When Hf$_2$NiAg$_3$ [P4mm, tetragonal] is calculated with DFT-HSE06, the theoretical E$_g$ is 0.00 eV.
We ran mBEEF on a BaZn$_2$AsSb(100) slab [P4/nmm, tetragonal] (9.7 Å film) and found that its theoretical E$_g$ is 0.00 eV.